Computed values

Compound, Symmetry, Theory, Remark, Formation energy per atom [eV/atom]
tetragonal In8CuPdNi2, No. 89, GGA-PBEsol, -, -0.19
TiBrI2, Ama2, r2SCAN meta-GGA, doubtful: it includes the strain energy of another functional's geometry, -1.27
trigonal TaTiZr2S8, No. 164, DFT-LDA, doubtful: it includes the strain energy of another functional's geometry, -1.65
VRh, P4/mmm, RPA@PBEsol, doubtful: it includes the strain energy of another functional's geometry, -0.39